crystal	symmetry	system	functional	remark	result
hexagonal VN	No. 187	vacancy-mediated migration of gallium, substitutional on the V site, paired with a V vacancy, chemical potentials limited by the elemental phases or spontaneous vacancy formation, competing compounds neglected	PBEsol on r²SCAN geometries	the same calculation in r2SCAN missed its lab check; a structure wasn't relaxed in its final electronic state; diffusion in real samples may be far faster	diffusion activation energy at the equilibrium vacancy concentration under V-rich conditions 7.01 eV; diffusion activation energy at the equilibrium vacancy concentration under N-rich conditions 4.25 eV
amorphous indium zinc oxide with an atomic In:Zn ratio of 1:2	-	O atom (bonded to 1 In and 3 Zn at 1.96 to 2.20 Å), defect-free quenched configuration #4	r²SCAN with semicore states	such values missed their lab check; a learned potential made the glass	¹⁷O quadrupole coupling C_Q (eQV_zz/h) -2.34 MHz
first transition state in the aqueous oxidation of the Ge-Si bond of Ge(OH)-Si at a corner of a ten-atom cage cut from silicon and capped with H, as on a (111) face, with Si elsewhere (a cluster model of SiGe) by HO2⁻	-	3 further explicit waters, etchant at 1 mol/L, multistep oxidation; at this point: Si-O forms	ωB97M-V/SMD//B3LYP-D4	-	Wiberg bond index of the Ge–Si bond to the leaving group 0.95; IAO charge on the central Ge atom 0.34 e; IAO partial charge of the leaving silicon atom 0.30 e
amorphous indium zinc oxide with an atomic In:Zn ratio of 1:1	-	O atom (bonded to 3 In and 1 Zn at 1.95 to 2.21 Å), defect-free quenched configuration #6	LAK on r²SCAN geometries	such values missed their lab check; a learned potential made the glass	¹⁷O quadrupole coupling C_Q (eQV_zz/h) 1.77 MHz
(111) facet of In2O3 in the bixbyite structure, hydroxylated to 3.4 bridging OH per nm²	-	surface In atom (bonded to 5 O, and to Br of the adsorbate; 1.6 Å below the adsorbate-free surface's top heavy atom) beside reacted HBr (split into Br (on In) and H (on O)), coverage 0.56 × 10¹⁴ cm⁻²	r²SCAN+rVV10	other products may be lower	smallest bonded In–O distance 2.08 Å; maximum In–O bond length 2.34 Å; In–Br bond length to the adsorbate 2.65 Å
amorphous gallium zinc oxide with an atomic Ga:Zn ratio of 1:2	-	24 Ga atoms, defect-free quenched configuration #4	DFT (r2SCAN)	not checked against measurements; a learned potential made the glass	atom-to-atom spread (1σ) of the initial-state Ga 1s shift 0.26 eV; minimum initial-state ΔBE(Ga 1s) referenced to the average BE -0.38 eV; maximum initial-state Ga 1s binding-energy shift relative to the mean over these atoms 0.49 eV
cubic BN	-	B_N defect, total spin moment of 2 μB in the 0 charge state and 1 μB in the -1 charge state	HISS	the spin is unsure; such barriers missed their lab check, and real ones can be far lower	Marcus activation energy for electron capture by the defect in charge state 0 2.39 eV; E_b (Marcus), hole capture, q = -1 1.33 eV
amorphous indium zinc oxide with an atomic In:Zn ratio of 2:1	-	In atom (bonded to 5 O; 2.90 Å from the defect) at interstitial H (charge -1; as a hydroxyl; nearest metals Zn at 2.5 Å, In at 2.6 Å, In at 2.6 Å, Zn at 2.7 Å and In at 2.9 Å)	LAK on r²SCAN geometries	such values missed their lab check, which had only other elements; a learned potential made the glass; it may ionize in a larger cell; metals trap two of the electrons, and in HSE06 such forms are almost never as stable as charge +1; includes a lasting rearrangement of the glass	¹¹⁵In quadrupole coupling C_Q (eQV_zz/h) 64 MHz
O-vacancy defect in amorphous Ga2O3	-	simulation cell of 180 atoms, sample ID 4, Fermi level at the conduction band bottom, energies vs. ½O2	HISS	a learned potential made the glass; not checked against measurements	lowest defect formation energy over all sites, charge state +2 4.36 eV
orthorhombic IrSi	No. 62	Zn solute, chemical-potential range limited by precipitation of the pure elements or by vacancies forming spontaneously, without other compounds as competing phases	RPBE on r²SCAN geometries	the same calculation in r2SCAN missed its lab check	equilibrium E_a for Si-vacancy-assisted diffusion from the ground-state site, Ir-rich 2.62 eV; Q (V_Si mechanism, equilibrium, Si-rich, from the most stable site) 5.98 eV
reconstructed OH-terminated amorphous SiO2 surface with 0.7 HF/nm² added	-	recoil ejection of SiF(OH) from the surface, 15.68 eV kick of the SiF(OH) group as a whole away from the surface along its normal, attached through 2 Si-O bonds, Si 2.58 Å below the topmost atom, 1.45 nm² cell at 0 K, one trajectory, fragment = kicked atoms with any co-departing ligands, minus dropped ones	r²SCAN molecular dynamics	a learned potential made the glass	height gained by the departing fragment at t = 154.25 fs 3.52 Å; height gained by the departing fragment at t = 191.75 fs 4.00 Å
orthorhombic MgZnO2	No. 26	Zr_Zn defect, ordered alloy	DD-RSH-CAM	this charge state isn't settled	nearest-neighbor Zr-O distance (charge state +2) 1.96 Å; zirconium displacement from the lattice site in the +2 charge state 0.10 Å
A-type La2O3	-	nearest-neighbor Al_La–V_O pair, charge -1, 4-fold O site, C1 site symmetry slightly distorted from Cs	DFT (r2SCAN)	-	mean separation of the defect's aluminum atom from 3 neighbouring oxygen atoms 1.847 Å; net spin magnetic moment 1 μB
β-Si3N4 (10-10) facet taken from the bare state to a loading of 0.8 adsorbed HBr per nm²	-	1.32 nm^2 surface supercell	r²SCAN+rVV10	a rebuilt layer, which a real surface needn't reach; from a provisional projection	Br-Si ICOHP (avg.), added Br attached to 1 Si -7.04 eV; mean bromine–silicon bond order (ICOBI) for added bromine bound to 1 Si 0.91
Ti-site Zn in amorphous Ru50Ti50	-	sample mean, one value per site	PBEsol on r²SCAN geometries	the same calculation in r2SCAN missed its lab check; a learned potential made the glass; only 1 site gave a value; sites were chosen for an easy hop of the host's atom	vacancy-hop activation energy relative to Ti self-diffusion (migration barrier difference minus binding energy) -0.03 eV
P diffusion along the coincidence interface of Cu(111) with β-Si3N4(0001)	-	matched at 9:1 surface cells, rotated by 0°, Si3N4 strained by -0.3% and -0.3%	DFT (r2SCAN)	this method missed its lab check; an idealized interface	diffusion barrier of the P_CuV_Cu pair along [-101] 1.01 eV; diffusion barrier of the P_CuV_Cu pair along [1-21] 1.01 eV
anatase TiO2 with 1 Be for Ti and 1 W for Ti in 16 formula units	-	lowest arrangement found, stress-free, space group P1, the ideal anatase cell's axes a ≤ b	DFT (PBEsol)	not checked against measurements	a 3.768 Å; length of lattice vector b 3.798 Å; unit-cell edge length c 9.496 Å; cell volume divided by the number of formula units 33.96 Å3; maximum lattice angle deviation from 90° 0.7 °
zinc-blende GaP	-	Si_P defect, charge 0, spin 1/2, about Cs symmetry, nucleus: P with 4 Ga at 2.35 to 2.38 Å, 3.84 Å from the atom with the most spin	DD-PBE0 on HSE06 geometries	probably depends on the cell's size; sensitive to the k-mesh; the isotropic part lacks core polarization	³¹P Fermi contact hyperfine constant 8.97 MHz; ³¹P anisotropic hyperfine coupling constant b (A∥ = a + 2b) 11.0 MHz
Σ19 (331)[1-10] symmetric tilt grain boundary in fcc Ir	-	0 K tensile test along the boundary normal without Poisson contraction, 28-site bicrystal, smallest width 2.7 Å, boundary separation 13 Å, cutoff energy 450 eV, strain referenced to the pristine bicrystal length, tensile positive	RPBE	-	σ_n at ε = 0% 0.3 GPa; σ_n at ε = 3% 13.4 GPa; σ_n at ε = 6% 23.1 GPa; σ_n at ε = 9% 28.5 GPa; σ_n at ε = 12% 29.9 GPa; σ_n at ε = 12.75% 30.3 GPa
gas-phase dissociative electron attachment e⁻ + W(CO)4(PMe3) → W(CO)4⁻ + PMe3	-	-	r²SCAN-D4//ωB97X-D3(BJ)	not checked against measurements	thermodynamic threshold (T = 0 K) 0.08 eV
single Pt adatom on Cu(110) with both in-plane lattice constants reduced by 3%	-	-	r²SCAN+rVV10	the adatom is metastable, as it's lower once it enters or rearranges the surface	shortest adatom–Cu bond length at the global-minimum site 2.49 Å; height above the topmost atom of the clean surface at the most stable adsorption site 1.27 Å; q_Bader at the most stable adsorption site -0.59 e; absolute Hirshfeld spin moment of the adatom at its most stable site 0.00 μB
4H-SiC	-	nearest-neighbor Cl_C–Sc_Si pair, 4H polytype, charge +1, spin 1/2, on the quasi-cubic site of C and the quasi-cubic site of Si, about Cs symmetry, nucleus: Cl with 3 Si at 2.24 to 2.53 Å and 1 Sc at 2.49 Å, part of the defect, 2.53 Å from the atom with the most spin	r²SCAN on HSE06 geometries	the isotropic part lacks core polarization; in a test radical the isotropic part was over 25% off the all-electron value	³⁵Cl isotropic hyperfine coupling constant 79.4 MHz; anisotropic HFCC b for ³⁵Cl (A∥ = a_iso + 2b) 1.43 MHz
amorphous mixed oxide of indium, gallium and zinc in the atomic proportions 3:2:1	-	O atom (bonded to 3 In and 1 Zn; 2.49 Å from the defect) at an O vacancy (charge 0; the missing O was bonded to 4 In; nearest metals In at 1.7 Å, In at 2.1 Å, In at 2.1 Å, In at 2.3 Å and Ga at 3.3 Å)	LAK on r²SCAN geometries	such values missed their lab check; a learned potential made the glass	¹⁷O quadrupole coupling C_Q (eQV_zz/h) 3.89 MHz
bilayer of BiTeCl (Cl-Bi-Te from the bottom) on BiTeCl (Te-Bi-Cl from the bottom) sliding from AbC AbC to AbC BcA stacking	-	atomic planes listed from the bottom, A/B/C for anions and a/b/c for cations	optB86b-vdW	not checked against measurements	lattice constant set equal to that of the freestanding monolayer 4.236 Å
hexagonal Ti2AlN	No. 194	Ga_N defect	DFT (r2SCAN)	-	net Bader charge of gallium -1.38 e; Ga site moment, m(Ga) 0 μB; defect relaxation volume 19.2 Å3; closest Ga-Ti contact 2.32 Å
amorphous HfO2 on amorphous In2O3	-	Hf atom (bonded to 6 O at 1.94 to 2.22 Å; 2.4 Å from the defect's centre; 0.7 Å into the amorphous HfO2 from the interface) at an O vacancy (charge +2; 1.3 Å into the amorphous In2O3 from the interface) in a stack	r²SCAN ΔSCF on HSE06 geometries	atoms' shifts narrowly missed their lab check; one small model of the interface; includes a wider rearrangement of the stack; the frozen core made Hf's shifts 21% too large in test molecules	Hf 4f core-level shift (CLS) referenced to the same atom in the defect-free cell 0.08 eV
gas-phase abstraction reaction of O atoms with Ga(CH3)3 to give Ga(CH2)(CH3)2 and OH	-	-	r²SCAN-D4//ωB97X-D3(BJ)	the same calculation in ωB97M-V missed its lab check on activation energies; the saddle lies below the separated products	H(TS) − H(separated reactants) at 298 K on the triplet (S = 1) surface -103.4 kJ/mol
zinc-blende ZnSe	F-43m	Li on Zn's site next to interstitial H, charge 0, atom: Se with 1 Li at 2.39 Å and 3 Zn at 2.41 to 2.43 Å, 2.4 Å from the defect	HSE06 ΔSCF on r²SCAN geometries	such values missed their lab check, which had only other elements	change in selenium 3d binding energy from its perfect-crystal value -0.36 eV
amorphous mixed oxide of indium, gallium and zinc in the atomic proportions 10:1:1	-	O atom (bonded to 3 In and 1 Ga; 3.47 Å from the defect) at interstitial H (charge -1; as H on metal; nearest metals In at 1.7 Å, Zn at 2.2 Å, Ga at 3.0 Å, In at 3.1 Å and In at 3.5 Å)	LAK on r²SCAN geometries	such values missed their lab check; a learned potential made the glass; usually not the lowest form at this charge; includes a lasting rearrangement of the glass	¹⁷O quadrupole coupling C_Q (eQV_zz/h) -1.85 MHz
gaseous InMeF(dmp)	-	name: (3-dimethylaminopropyl)fluoro(methyl)indium	binary-encounter-Bethe (BEB) theory on G0W0 levels//ωB97X-D3(BJ)	not checked against measurements	Maxwellian electron-impact ionization rate coefficient at T_e = 2 eV 5.4e-16 m³/s; Maxwellian electron-impact ionization rate coefficient at T_e = 3 eV 4.5e-15 m³/s; Maxwellian electron-impact ionization rate coefficient at T_e = 5 eV 3e-14 m³/s; Maxwellian electron-impact ionization rate coefficient at T_e = 10 eV 1.6e-13 m³/s
the gas-phase dissociative electron attachment e⁻ + LaCl3(PMe3) → LaCl2(PMe3) + Cl⁻	-	-	ωB97M-V//ωB97X-D3(BJ)	not checked against measurements	thermodynamic threshold (T = 0 K) 2.11 eV
reaction Ru(EtCp)(dmpd)(g) + 29/2 O2(g) → Ru(s) + 14 CO2(g) + 9 H2(g) + H2O(g)	-	dmpd: 2,4-dimethylpentadienyl	optB88-vdW//rev-vdW-DF2	this method missed its lab check, putting depositions too far uphill	E_elec(products) − E_elec(reactants) -57.04 eV; Gibbs reaction energy at 200 °C, all gases at 1 bar each -62.94 eV; Gibbs reaction energy at 300 °C, all gases at 1 bar each -63.91 eV; Gibbs reaction energy at 400 °C, all gases at 1 bar each -64.90 eV